Relaxed structures from a DFT study of one Kr atom in amorphous MgAl2O4

They can include metastable forms, forms that only their symmetry keeps from distorting, and reference structures, such as a clean host or a free molecule. Many lattices were held, and may come from another functional. Learned potentials proposed many of the starting structures, and made any amorphous part.

A cell of the film with one added Kr (30 Al, 1 Kr, 15 Mg and 60 O atoms), relaxed in r2SCAN+rVV10:
106
Lattice="10.4466 0.2226 -0.0944 0.2246 10.2154 -0.1457 -0.094 -0.1439 10.696" pbc="T T T"
O 10.273 0.872 0.205
Mg 2.604 6.859 0.18
O 1.636 8.629 0.2
O 5.707 5.37 0.275
Mg 2.803 10.233 0.362
O 10.074 6.07 0.453
Al 3.133 3.407 0.835
Al 5.731 3.702 0.786
O 4.981 8.034 0.799
O 7.602 7.489 1.046
Mg 0.423 4.19 1.055
Al 6.065 6.76 1.214
O 5.625 0.958 1.317
Mg 6.903 9.32 1.263
O 3.023 1.7 1.538
O 9.648 3.162 1.687
Al 9.083 6.873 1.669
Al 9.719 1.391 1.797
O 7.081 3.169 1.794
O 8.186 0.55 2.104
O 4.554 3.801 2.092
O 1.965 4.075 2.21
O 2.673 6.839 2.168
Mg 1.352 8.367 2.172
O 3.036 9.579 2.277
O 9.927 8.163 2.398
Al 4.182 0.548 2.549
Al 6.84 1.573 2.506
Al 8.417 3.851 2.845
Mg 4.234 8.028 2.777
O 8.623 5.615 2.86
O 5.771 6.433 2.954
O 5.631 9.49 2.979
Al 2.462 5.446 3.176
O 0.46 1.026 3.273
Mg 2.045 2.423 3.278
Al 5.182 4.772 3.395
O 6.764 4.442 4.045
O 8.754 2.688 4.144
Al 7.351 6.226 4.113
O 7.87 7.922 4.144
Al 9.564 8.556 4.115
Mg 2.312 10.03 4.106
O 3.505 1.242 4.172
O 6.29 1.509 4.162
O 0.912 8.777 4.224
O 3.786 5.122 4.339
O 1.21 5.894 4.29
Mg 6.963 9.656 4.469
Al 9.809 1.373 4.624
O 3.236 8.231 4.701
O 9.041 10.16 4.877
O 1.799 3.285 5.075
Al 1.572 7.418 5.153
Al 4.881 1.404 5.301
Mg 7.134 3.072 5.372
Al 1.112 4.802 5.732
O 10.146 7.748 5.741
O 5.421 9.976 5.807
O 9.851 5.024 5.916
O 7.485 6.002 5.953
Al 4.345 8.595 5.996
O 0.57 0.98 6.066
O 5.301 2.854 6.161
Mg 4.038 5.401 6.278
O 5.119 7.075 6.283
Al 1.717 2.26 6.507
O 2.139 6.304 6.566
Al 9.089 6.56 6.566
Mg 10.166 9.666 6.632
O 8.273 2.959 6.916
Al 6.571 6.862 7.214
O 3.219 8.882 7.322
O 3.123 1.608 7.368
Al 9.657 4.012 7.449
O 7.927 7.975 7.448
O 1.085 3.647 7.454
Mg 4.868 2.768 8.05
O 4.046 4.568 8.088
Al 2.162 7.359 8.111
O 0.809 8.513 8.105
Al 8.162 1.815 8.245
O 9.312 5.713 8.187
Al 2.903 0.169 8.348
O 8.794 0.168 8.275
O 6.49 1.693 8.812
O 9.693 2.66 8.808
O 5.989 6.593 8.819
Al 8.123 9.024 8.852
Mg 2.138 4.37 8.987
O 1.277 6.153 9.216
O 3.556 7.125 9.218
O 1.474 0.427 9.342
Al 4.57 5.608 9.465
Al 10.046 6.615 9.525
Mg 5.095 8.308 9.595
O 4.032 -0.022 9.702
Al 0.417 9.203 9.735
O 9.431 8.278 9.789
Al 0.449 1.736 9.906
Kr 7.789 4.229 9.933
O 6.76 9.507 9.873
Al 5.526 0.911 10.139
O 4.692 2.626 10.305
O 1.458 3.046 10.435
O 3.207 4.854 10.588

A cell of the film with one added Kr (30 Al, 1 Kr, 15 Mg and 60 O atoms), relaxed in r2SCAN+rVV10:
106
Lattice="10.4466 0.2226 -0.0944 0.2246 10.2154 -0.1457 -0.094 -0.1439 10.696" pbc="T T T"
O 3.413 5.027 -0.093
O 5.945 5.327 0.144
O 1.63 8.661 0.139
Mg 2.762 6.958 0.208
O 10.408 0.915 0.302
O 9.928 5.998 0.439
Mg 2.436 0.118 0.535
Al 5.78 3.708 0.732
O 4.754 7.778 0.737
Al 3.165 3.439 0.851
Mg 0.453 4.228 1.036
O 7.529 7.527 1.064
Al 6.036 6.714 1.186
O 5.655 1 1.328
Mg 7.04 9.383 1.31
O 3.05 1.736 1.548
Al 9.014 6.877 1.648
O 7.154 3.211 1.715
O 9.719 3.201 1.71
Al 9.768 1.438 1.862
O 4.616 3.827 2.048
O 8.219 0.588 2.091
Mg 1.297 8.377 2.121
O 1.997 4.085 2.21
O 2.592 6.853 2.184
O 3.008 9.599 2.256
O 9.866 8.179 2.352
Al 4.188 0.547 2.527
Al 6.882 1.639 2.489
Al 8.456 3.883 2.806
Mg 4.182 8.015 2.752
O 8.605 5.642 2.883
O 5.764 6.403 2.935
O 5.614 9.434 2.887
Al 2.45 5.458 3.182
Mg 2.061 2.44 3.306
O 0.475 1.063 3.35
Al 5.193 4.755 3.403
O 6.275 1.482 4.118
O 8.725 2.659 4.063
O 6.762 4.432 4.09
Al 7.332 6.237 4.119
O 7.841 7.941 4.12
Al 9.537 8.566 4.088
Mg 2.257 10.045 4.098
O 3.512 1.237 4.166
O 0.879 8.752 4.166
O 3.78 5.103 4.33
O 1.181 5.866 4.288
Mg 6.917 9.647 4.424
Al 9.791 1.403 4.711
O 3.189 8.222 4.691
O 9.033 10.159 4.902
O 1.807 3.28 5.131
Al 1.53 7.414 5.127
Al 4.888 1.395 5.298
Mg 7.203 2.999 5.37
Al 1.101 4.796 5.729
O 10.131 7.723 5.709
O 5.407 9.953 5.762
O 9.848 4.965 5.958
O 7.499 6.065 5.968
Al 4.294 8.611 5.981
O 0.628 0.918 6.072
O 5.395 2.793 6.189
O 5.117 7.105 6.215
Mg 4.018 5.451 6.272
Al 1.729 2.223 6.543
O 2.095 6.279 6.563
Al 9.116 6.537 6.582
Mg 10.109 9.616 6.657
O 8.566 2.629 6.787
Al 6.567 7.011 7.17
O 3.178 8.906 7.306
O 3.171 1.602 7.366
O 7.964 8.069 7.444
Al 9.69 3.956 7.505
O 1.066 3.535 7.561
Mg 4.844 2.737 8.048
O 4.044 4.587 8.066
Al 2.107 7.323 8.12
O 0.758 8.452 8.096
O 9.351 5.715 8.196
Al 8.205 1.743 8.296
Al 2.868 0.177 8.354
O 8.937 0.14 8.496
Kr 7.065 4.309 8.611
O 6.516 1.528 8.77
O 5.955 6.798 8.78
Al 8.105 8.999 8.941
O 9.504 2.804 9.046
Mg 2.183 4.384 9.014
O 3.535 7.116 9.131
O 1.376 0.495 9.237
O 1.281 6.123 9.285
Al 4.608 5.659 9.429
Al 10.044 6.595 9.56
Mg 5.016 8.347 9.626
O 3.973 -0.004 9.74
Al 0.36 9.237 9.686
Al 0.408 1.806 9.927
O 9.417 8.247 9.857
O 6.727 9.476 9.952
Al 5.519 0.889 10.149
O 4.755 2.616 10.254
O 1.5 3.07 10.437

A cell of the film with one added Kr (30 Al, 1 Kr, 15 Mg and 60 O atoms), relaxed in r2SCAN+rVV10:
106
Lattice="10.4466 0.2226 -0.0944 0.2246 10.2154 -0.1457 -0.094 -0.1439 10.696" pbc="T T T"
O 6.057 5.118 -0.109
O 1.595 8.695 0.14
Mg 2.787 6.962 0.23
Mg 2.531 0.104 0.509
Al 5.982 3.454 0.495
O 10.092 6.092 0.507
Al 3.27 3.367 0.735
O 4.814 7.562 0.658
Mg 0.564 4.214 0.92
Al 6.153 6.499 0.993
O 7.625 7.404 0.99
Mg 7.089 9.294 1.287
Al 9.67 1.418 1.381
O 9.736 3.197 1.393
O 5.678 1.04 1.471
O 3.121 1.669 1.5
Al 9.061 6.784 1.736
O 8.216 0.499 1.836
O 4.697 3.777 1.805
O 7.113 3.271 1.898
Mg 1.285 8.533 2.135
O 2.502 6.864 2.173
O 3.14 9.539 2.244
O 1.966 3.979 2.272
O 9.902 8.093 2.435
Al 4.325 0.492 2.558
Al 8.63 3.765 2.61
Mg 4.254 7.876 2.647
O 0.477 0.704 2.656
Al 7.108 1.636 2.652
O 5.915 6.235 2.75
O 5.69 9.254 2.812
O 8.664 5.497 2.953
Mg 2.039 2.171 3.076
Al 2.39 5.426 3.139
Al 5.226 4.633 3.217
O 8.82 2.31 3.585
Al 10.006 1.02 4.108
O 3.659 1.231 4.13
O 3.829 5.154 4.11
Al 7.286 6.107 4.085
Al 9.551 8.414 4.125
O 6.338 1.261 4.157
O 7.842 7.782 4.193
O 0.918 8.85 4.226
Mg 2.515 9.976 4.16
O 6.581 4.444 4.324
O 1.133 5.897 4.302
Mg 6.892 9.51 4.371
O 3.268 8.157 4.645
O 9.109 10.046 4.764
O 1.096 1.301 5.12
Al 1.611 7.479 5.078
Al 5.008 1.305 5.341
O 2.229 3.806 5.736
O 10.09 7.658 5.723
O 5.451 9.807 5.774
Al 1.059 5.061 5.867
Al 4.344 8.462 5.98
Mg 6.816 3.892 6.134
Mg 3.831 5.255 6.101
O 7.57 5.913 6.124
Kr 9.091 2.299 6.213
O 5.144 6.933 6.176
O 5.367 2.684 6.33
Al 1.901 2.252 6.44
O 2.083 6.448 6.535
O 10.003 5.043 6.608
Mg 9.573 9.463 6.704
Al 9.081 6.654 6.775
O 3.292 1.387 7.161
Al 6.556 6.956 7.198
O 3.169 8.835 7.253
O 7.927 8.191 7.374
O 1.173 2.795 7.934
O 7.516 3.597 7.931
O 3.993 4.627 8.003
O 0.634 8.605 8.013
Mg 4.551 2.782 8.066
Al 9.102 4.396 8.099
Al 2.048 7.427 8.079
Al 2.975 0.106 8.304
O 8.365 0.468 8.295
O 8.909 6.086 8.526
O 5.94 6.769 8.778
Al 8.044 2.14 8.929
Al 8.016 9.178 8.929
Mg 2.13 4.388 8.98
O 1.107 6.145 9.077
O 3.454 7.132 9.117
O 9.526 3.113 9.23
O 1.561 0.43 9.265
Al 4.593 5.628 9.389
Al 0.633 1.972 9.47
Mg 5.003 8.285 9.618
O 4.253 10.132 9.582
Al 10.005 6.822 9.689
Al 0.44 9.358 9.655
O 9.392 8.501 9.814
O 6.64 9.498 9.948
O 6.835 2.026 10.139
O 4.501 2.521 10.122
Al 5.442 0.873 10.383
O 10.076 0.917 10.445
O 1.608 3.055 10.446
O 3.278 4.929 10.548

A cell of the film with one added Kr (30 Al, 1 Kr, 15 Mg and 60 O atoms), relaxed in r2SCAN+rVV10:
106
Lattice="10.4466 0.2226 -0.0944 0.2246 10.2154 -0.1457 -0.094 -0.1439 10.696" pbc="T T T"
O 10.234 1.017 -0.102
O 6.075 5.119 -0.112
O 1.61 8.697 0.128
Mg 2.795 6.994 0.207
Mg 2.492 0.128 0.51
Al 6.006 3.452 0.476
O 10.099 6.085 0.494
O 4.85 7.579 0.648
Al 3.299 3.391 0.731
Mg 0.595 4.228 0.868
Al 6.167 6.489 1.001
O 7.637 7.394 1.014
Mg 7.051 9.27 1.266
O 5.666 1.044 1.444
Al 9.685 1.395 1.513
O 3.102 1.692 1.485
O 9.924 3.175 1.529
Al 9.081 6.766 1.737
O 8.204 0.431 1.792
O 7.207 3.232 1.814
O 4.748 3.752 1.811
Mg 1.293 8.552 2.128
O 2.029 4.026 2.211
O 2.544 6.905 2.156
O 3.146 9.563 2.23
Al 4.316 0.521 2.548
O 9.952 8.041 2.47
Al 7.12 1.604 2.591
Al 8.681 3.729 2.612
Mg 4.264 7.912 2.629
O 0.526 0.627 2.736
O 5.912 6.209 2.754
O 5.686 9.278 2.813
Mg 1.989 2.209 3.017
O 8.675 5.466 2.953
Al 2.434 5.462 3.102
Al 5.23 4.611 3.234
O 8.84 2.178 3.478
O 3.642 1.279 4.119
O 6.336 1.284 4.104
O 3.831 5.134 4.126
Al 7.285 6.07 4.074
Al 9.527 8.347 4.144
Mg 2.492 10.035 4.142
Al 10.018 0.917 4.175
O 7.816 7.748 4.165
O 6.6 4.391 4.317
O 1.185 5.954 4.255
O 0.89 8.9 4.299
Mg 6.905 9.514 4.356
O 3.277 8.212 4.623
O 9.052 9.962 4.77
Al 1.647 7.523 5.065
O 1.031 1.325 5.205
Al 5.034 1.356 5.285
O 10.059 7.593 5.728
O 2.208 3.859 5.846
Al 1.048 5.125 5.803
O 5.436 9.874 5.766
Al 4.333 8.528 5.974
Kr 8.841 2.155 6.082
Mg 3.813 5.292 6.122
O 7.495 5.921 6.105
Mg 6.83 3.926 6.185
O 5.104 6.993 6.207
O 5.388 2.665 6.369
O 9.953 4.967 6.372
Al 1.725 2.332 6.515
O 2.078 6.494 6.523
Al 9.059 6.529 6.738
Mg 9.57 9.378 6.728
Al 6.54 6.986 7.195
O 3.146 8.91 7.232
O 3.11 1.569 7.323
O 7.931 8.166 7.408
O 0.744 2.914 7.912
O 7.722 3.571 7.88
Al 9.452 4.185 8.013
O 4.014 4.652 8.016
O 0.632 8.587 8.03
Mg 4.529 2.795 8.081
Al 2.055 7.455 8.079
Al 2.911 0.159 8.317
O 8.45 0.456 8.374
O 9.085 5.922 8.438
O 5.967 6.78 8.79
Al 8.058 2.159 8.955
Mg 2.181 4.452 9.001
Al 8.019 9.167 8.951
O 1.167 6.159 9.105
O 3.481 7.159 9.09
O 1.473 0.462 9.229
Al 4.628 5.654 9.401
O 9.468 3.108 9.489
Al 0.548 1.957 9.581
Mg 5.001 8.309 9.602
O 4.204 10.152 9.579
Al 10.014 6.773 9.651
Al 0.407 9.345 9.673
O 9.384 8.446 9.818
O 6.613 9.505 9.925
O 6.777 2.023 10.072
O 4.481 2.546 10.13
Al 5.406 0.881 10.36
O 1.655 3.075 10.369
O 3.314 4.966 10.566

A cell of the film with one added Kr (30 Al, 1 Kr, 15 Mg and 60 O atoms), relaxed in r2SCAN+rVV10:
106
Lattice="10.4466 0.2226 -0.0944 0.2246 10.2154 -0.1457 -0.094 -0.1439 10.696" pbc="T T T"
O 6.126 5.13 -0.098
O 1.602 8.704 0.137
Mg 2.83 7.029 0.234
Mg 2.538 0.124 0.494
Al 6.041 3.456 0.477
O 10.101 6.099 0.499
Mg 0.501 4.182 0.648
Al 3.308 3.437 0.702
O 4.903 7.603 0.655
Al 6.184 6.473 1.044
O 7.66 7.366 1.075
Mg 6.988 9.214 1.246
O 5.622 1.082 1.438
Al 9.614 1.303 1.507
O 3.012 1.749 1.463
O 8.136 0.351 1.725
O 10.155 3.09 1.666
O 7.302 3.199 1.775
O 4.784 3.743 1.805
Al 9.108 6.737 1.783
O 2.007 4.125 2.043
Mg 1.29 8.594 2.122
O 2.569 6.958 2.186
O 3.167 9.602 2.208
Al 7.107 1.56 2.549
O 10.008 7.981 2.547
Al 4.304 0.573 2.575
Al 8.764 3.661 2.612
Mg 4.277 7.958 2.644
O 0.468 0.446 2.654
Mg 1.561 2.28 2.667
O 5.895 6.177 2.785
O 5.701 9.298 2.812
O 8.694 5.394 2.974
Al 2.407 5.472 3.059
Al 5.191 4.583 3.265
O 8.873 2.038 3.364
O 6.388 1.278 4.095
O 3.764 5.075 4.129
Al 7.274 6.009 4.09
Mg 2.515 10.132 4.115
Al 10.037 0.786 4.157
O 3.725 1.251 4.165
O 7.812 7.683 4.172
Al 9.516 8.268 4.199
O 1.21 5.972 4.272
Mg 6.936 9.491 4.341
O 6.551 4.361 4.364
O 0.907 8.966 4.396
O 3.332 8.282 4.593
O 9.034 9.894 4.775
Al 1.739 7.564 5.02
O 0.994 1.418 5.072
Al 5.104 1.339 5.292
O 10.047 7.545 5.769
O 5.522 9.866 5.796
Kr 8.642 2.133 5.944
Al 1.025 5.229 5.863
Al 4.363 8.572 5.973
O 2.16 3.956 6.128
Mg 3.807 5.319 6.132
O 7.471 5.897 6.145
O 5.093 7.015 6.205
Mg 6.805 3.925 6.265
O 5.397 2.624 6.416
O 9.949 4.964 6.409
Al 1.623 2.334 6.487
O 2.113 6.585 6.511
Mg 9.582 9.379 6.737
Al 9.03 6.511 6.781
Al 6.529 7.013 7.188
O 3.174 8.955 7.231
O 3.008 1.607 7.342
O 7.939 8.169 7.411
O 0.445 2.622 7.806
O 7.78 3.518 7.924
Al 9.457 4.156 8.024
O 4.117 4.698 8.02
O 0.657 8.652 8.03
Mg 4.472 2.798 8.074
Al 2.073 7.521 8.074
Al 2.898 0.191 8.333
O 8.476 0.47 8.372
O 9.072 5.904 8.469
O 5.994 6.821 8.797
Al 8.027 9.187 8.946
Al 8.137 2.158 9.033
Mg 2.297 4.597 8.973
O 1.159 6.195 9.066
O 3.486 7.185 9.099
O 1.51 0.454 9.338
Al 4.704 5.684 9.419
Al 0.543 1.951 9.529
O 9.511 3.237 9.644
Mg 5.011 8.335 9.592
O 4.004 -0.037 9.712
Al 10.007 6.78 9.653
Al 0.404 9.361 9.684
O 9.389 8.452 9.81
O 6.619 9.515 9.92
O 6.815 2.019 10.101
O 4.51 2.57 10.121
O 1.703 3.129 10.19
Al 5.427 0.9 10.349
O 10.041 0.908 10.542
O 3.378 5.016 10.567

A cell of the film with one added Kr (30 Al, 1 Kr, 15 Mg and 60 O atoms), relaxed in r2SCAN+rVV10:
106
Lattice="10.4466 0.2226 -0.0944 0.2246 10.2154 -0.1457 -0.094 -0.1439 10.696" pbc="T T T"
O 3.383 5.059 -0.09
O 6.023 5.252 -0.008
O 10.311 0.937 0.077
O 1.645 8.652 0.161
Mg 2.832 6.972 0.276
Mg 2.47 0.122 0.512
O 10.039 6.043 0.513
Al 5.758 3.665 0.64
O 4.842 7.759 0.714
Al 3.173 3.433 0.805
Mg 0.407 4.167 1.036
O 7.584 7.502 1.011
Al 6.107 6.637 1.089
Mg 6.953 9.333 1.294
O 5.642 0.97 1.373
O 3.076 1.717 1.508
Al 9.644 1.392 1.617
O 9.595 3.165 1.641
O 7.058 3.13 1.671
Al 9.036 6.858 1.687
O 8.162 0.48 1.974
O 4.606 3.862 1.956
O 1.987 4.073 2.237
O 2.634 6.887 2.219
Mg 1.317 8.43 2.168
O 3.026 9.624 2.28
O 9.923 8.1 2.445
Al 4.218 0.561 2.561
Al 6.936 1.587 2.599
Al 8.304 3.826 2.717
Mg 4.228 8.014 2.749
O 5.824 6.356 2.846
O 8.549 5.589 2.855
O 5.61 9.41 2.921
Mg 1.979 2.245 3.009
O 0.373 0.935 3.071
Al 2.496 5.467 3.183
Al 5.226 4.737 3.299
O 8.417 2.341 3.857
O 6.093 1.459 4.143
O 6.761 4.383 4.07
Al 7.315 6.213 4.14
O 7.817 7.908 4.13
Al 9.527 8.483 4.145
O 3.414 1.34 4.163
Mg 2.277 10.104 4.191
Kr 0.071 3.654 4.291
O 3.845 5.052 4.256
O 0.848 8.853 4.258
O 1.333 6 4.372
Al 9.776 1.208 4.473
Mg 6.836 9.591 4.477
O 3.232 8.36 4.705
O 8.991 10.097 4.936
Al 1.641 7.576 5.161
Al 4.75 1.413 5.36
Mg 7.117 2.959 5.386
O 0.76 1.168 5.695
O 10.09 7.658 5.728
O 5.372 10 5.828
O 2.311 3.763 6.045
Al 1.331 5.184 5.963
O 7.655 5.933 5.968
O 5.33 7.124 6.001
Al 4.364 8.551 6.016
O 5.266 2.891 6.191
Mg 4.126 4.612 6.154
O 10.225 5.098 6.528
O 2.192 6.582 6.597
Al 1.718 2.259 6.712
Mg 9.77 9.399 6.736
Al 9.147 6.518 6.761
O 8.321 2.898 6.964
Al 6.624 6.892 7.113
O 3.22 1.521 7.342
O 8.013 8.032 7.441
O 3.299 8.857 7.391
Al 9.531 3.994 7.819
Mg 4.822 2.695 8.148
O 0.787 2.923 8.066
O 4.066 4.501 8.124
O 0.744 8.554 8.078
Al 2.113 7.407 8.162
Al 2.919 0.142 8.377
O 8.704 0.217 8.367
Al 8.056 1.864 8.407
O 8.98 5.684 8.447
O 5.934 6.72 8.684
O 6.401 1.718 8.921
Al 8.077 9.019 8.947
Mg 2.146 4.363 9.056
O 1.148 6.086 9.094
O 1.446 0.486 9.249
O 3.504 7.078 9.191
O 9.221 2.874 9.31
Al 4.62 5.627 9.382
Al 9.968 6.588 9.608
Mg 5.015 8.305 9.558
O 4.194 10.166 9.647
Al 0.414 1.911 9.661
Al 0.405 9.266 9.71
O 9.429 8.296 9.827
O 6.683 9.481 9.911
Al 5.452 0.879 10.232
O 4.577 2.586 10.294
O 1.483 3.056 10.506

A cell of the film with one added Kr (30 Al, 1 Kr, 15 Mg and 60 O atoms), relaxed in r2SCAN+rVV10:
106
Lattice="10.2753 0.0118 -0.1929 0.0118 10.4758 -0.1255 -0.1924 -0.1262 10.6715" pbc="T T T"
O 3.056 1.431 -0.003
Mg 6.154 0.299 0.053
Mg 9.871 3.875 0.146
Al 5.634 7.682 0.129
O 1.695 3.559 0.18
O 8 4.609 0.167
O 10.09 1.637 0.378
O 7.184 1.982 0.55
O 3.994 7.843 0.617
Al 1.881 5.274 0.694
O 9.644 8.407 0.709
Al 6.659 3.631 0.806
O 1.767 7.065 0.797
Mg 3.342 10.058 0.797
Al 8.117 9.107 1.194
O 6.862 7.8 1.422
Al 2.334 2.341 1.464
O 5.121 10.318 1.465
O 0.288 5.232 1.695
O 2.013 0.482 2.07
O 2.946 5.245 2.128
Al 3.312 7.029 2.07
Mg 0.34 7.256 2.09
O 3.808 2.799 2.265
O 7.756 10.232 2.403
Mg 0.083 1.102 2.472
O 6.367 4.205 2.499
O 1.06 2.815 2.754
Al 4.429 4.389 2.883
O 4.831 6.415 2.906
O 2.318 8.156 3.043
Al 6.057 -0.023 3.072
Al 6.223 7.428 3.103
Al 0.609 4.439 3.226
Al 1.946 9.86 3.328
O 0.275 10.202 3.73
Al 7.51 4.673 3.829
O 10.181 7.342 3.766
Kr 8.506 1.951 3.893
O 5.921 8.935 3.901
Mg 3.611 1.844 4.027
O 9.315 4.645 3.955
O 5.6 1.353 4.069
O 7.376 6.47 4.114
O 3.048 0.032 4.598
O 4.311 3.74 4.59
O 1.468 5.103 4.689
Mg 1.725 7.234 4.791
Al 8.896 7.097 4.869
Al 10.03 9.603 5.081
Al 5.728 2.583 5.35
O 6.825 4.035 5.31
O 8.527 8.721 5.416
O 3.476 7.748 5.602
Mg 6.531 8.988 5.738
Al 0.057 4.701 5.792
O 1.928 2.445 5.937
Mg 2.95 4.341 5.934
Al 3.219 9.531 5.903
O 1.205 8.819 5.963
O 9.774 0.527 6.34
O 9.567 3.322 6.313
O 9.505 6.168 6.309
O 6.899 1.684 6.522
O 4.474 1.952 6.564
Mg 6.267 5.403 6.579
Al 0.398 2.029 6.733
O 4.87 9.754 6.681
Al 4.216 7.089 7.01
O 6.049 7.378 7.007
O 4.33 5.343 7.07
Al 2.868 1.823 7.321
O 1.344 4.873 7.286
Al 5.656 0.783 7.363
Mg 7.965 3.085 7.372
O 2.59 0.05 7.519
O 7.218 9.793 7.562
Al 8.71 0.218 7.738
Mg 1.317 8.998 7.929
O 7.229 4.698 8.054
Al 0.098 5.9 8.096
O 3.261 7.744 8.32
O 1.071 2.098 8.377
Al 6.749 8.291 8.385
O 3.261 3.142 8.562
O 9.915 9.799 8.637
O 8.443 1.659 8.704
Mg 3.912 9.621 8.666
O 0.559 7.381 8.942
Al 1.546 3.863 8.971
O 5.034 0.94 9.081
Mg 4.346 4.903 9.082
O 8.086 7.303 9.104
O -0.148 4.683 9.329
Al 7.391 5.574 9.517
Al 9.507 8.336 9.616
O 5.567 8.838 9.585
O 2.526 5.469 9.732
O 5.742 6.163 9.817
Mg 1.046 0.7 9.869
Al 4.09 2.255 9.87
Al 2.346 7.404 9.901
O 2.157 9.319 9.87
O 7.829 9.923 10.338
Al 8.344 1.151 10.376
O 5.005 3.584 10.5

A cell of the film with one added Kr (30 Al, 1 Kr, 15 Mg and 60 O atoms), relaxed in r2SCAN+rVV10:
106
Lattice="10.2753 0.0118 -0.1929 0.0118 10.4758 -0.1255 -0.1924 -0.1262 10.6715" pbc="T T T"
O 5.299 3.916 -0.14
O 7.881 4.736 0.009
Mg 5.92 0.338 0.071
O 3.994 1.34 0.204
Al 5.613 7.82 0.177
O 2.037 3.336 0.304
O 9.72 1.762 0.366
Mg 9.583 3.884 0.372
O 6.987 2.012 0.467
O 3.903 7.807 0.486
O 9.624 8.591 0.603
Al 1.819 5.173 0.804
Mg 3.415 9.892 0.804
O 1.645 7.053 0.881
Al 6.742 3.773 1.003
Al 8.082 9.213 1.119
Al 2.91 2.181 1.356
O 6.937 7.828 1.405
O 5.23 9.902 1.505
O 0.362 4.864 1.803
O 2.164 0.613 1.883
Mg 8.53 1.63 2.033
Al 3.264 7.11 2.017
Mg 0.535 8.082 2.192
O 8.224 3.474 2.277
O 2.864 5.379 2.266
O 7.828 10.39 2.39
O 6.032 4.418 2.535
O 3.574 2.945 2.722
O 4.76 6.653 2.87
O 2.445 8.42 2.921
Al 6.115 10.308 2.952
Al 4.325 4.611 3.079
Al 6.301 7.364 3.079
Al 1.997 10.132 3.23
Al 0.429 5.29 3.441
O 0.308 9.807 3.549
Al 7.57 4.462 3.623
Kr 0.457 2.284 3.685
O 5.697 1.345 3.829
O 0.088 7.027 3.792
O 6.157 8.874 3.94
O 7.38 6.328 4.056
O 9.32 4.873 4.296
Mg 3.763 2.059 4.439
O 3.051 0.176 4.611
O 4.399 4.226 4.83
Mg 1.906 7.269 4.772
O 1.518 5.17 4.882
Al 8.986 6.753 4.861
Al 10.139 9.493 5.019
Al 6.286 2.137 5.217
O 7.071 3.685 5.2
O 8.726 8.469 5.314
O 3.588 7.734 5.565
Mg 6.697 8.695 5.752
Al 3.265 9.516 5.834
O 1.336 8.785 5.934
Al 0.16 4.62 6.001
O 2.218 2.451 6.111
Mg 2.926 4.446 6.124
O 9.987 0.42 6.279
O 7.302 1.156 6.273
O 9.769 3.112 6.3
Mg 5.869 4.976 6.273
O 4.879 1.895 6.364
O 9.63 6.091 6.509
O 4.929 9.677 6.577
Al 0.665 1.886 6.896
O 6.026 7.272 6.993
Al 4.222 7.116 7.057
Mg 8.052 3.1 7.158
Al 5.935 0.512 7.269
Al 3.344 1.777 7.297
O 4.199 5.39 7.268
O 2.704 0.106 7.44
Al 8.677 0.192 7.51
O 1.376 4.702 7.477
O 7.258 9.602 7.544
O 7.055 4.599 7.857
Mg 1.327 9.061 7.93
Al 0.201 5.79 8.3
O 3.168 7.805 8.31
Al 6.642 8.14 8.427
O 8.31 1.633 8.484
O 1.022 1.99 8.618
O 3.398 3.03 8.587
O 9.823 9.791 8.583
Mg 3.867 9.668 8.651
O 5.242 1.015 8.822
O 8.095 7.244 9.036
O 0.59 7.37 8.995
Al 1.616 3.661 9.138
Mg 4.315 5.048 9.213
Al 7.259 5.549 9.303
Al 9.467 8.297 9.522
O -0.004 4.588 9.593
O 5.471 8.926 9.554
O 5.74 6.412 9.666
Al 4.535 2.359 9.777
O 2.497 5.437 9.86
Al 2.271 7.368 9.932
O 2.095 9.462 9.882
Mg 0.713 0.654 10.095
Al 8.097 1.213 10.127
O 7.628 10.017 10.319
